First-principles data

- Co4Pt5Ni [P4/mmm], Mn substituting for Co (site 2 of 2), 25% Mn: WC density of states within about 0.4 eV of the Fermi level 1.208 states/eV per atom, spin polarisation near the Fermi level -41.47 %, net spin moment of the cell 11.96 μB, largest spin moment on one atom 3.663 μB
- monoclinic FrTl₂In [P2₁/m], neutral Tl self-interstitial (Tlᵢ), supercell size: 32 atoms: GGA-PBEsol density of states within about 0.4 eV of the Fermi level 0.480 states/eV per atom
- IrCo7 [Fm-3m], Ni substituting for Co (next to 12 Co), 1 in 28: r²SCAN density of states within about 0.4 eV of the Fermi level 0.794 states/eV per atom, spin polarisation near the Fermi level -64.75 %, net spin moment of the cell 55.34 μB, largest spin moment on one atom 1.979 μB
- tetragonal La₈Ge₅Te [I4̄]: optPBE-vdW density of states within about 0.4 eV of the Fermi level 0.758 states/eV per atom
- orthorhombic BaPtPdAl₂ [Cmme], Rb substitutional on Ba (Rb_Ba), 1 out of 6: GGA-PBEsol density of states within about 0.4 eV of the Fermi level 0.558 states/eV per atom
- hexagonal Sc₂Co₃In [P6₃/mmc]: HSE (remark: doubtful: it relaxed to a cell whose proportions differ from the given one's by over 8%) density of states within about 0.4 eV of the Fermi level 0.416 states/eV per atom, spin polarisation near the Fermi level -18.70 %, largest spin moment on one atom 1.988 μB
- orthorhombic SrMg₄Zn [Pmma]: r²SCAN density of states within about 0.4 eV of the Fermi level 0.464 states/eV per atom
- tetragonal TaPd₆Bi [P4/mmm], Pt substitutional on Pd (Pt_Pd) (next to 8 Pd and 4 Ta), 1 out of 24: r2SCAN+SOC density of states within about 0.4 eV of the Fermi level 0.493 states/eV per atom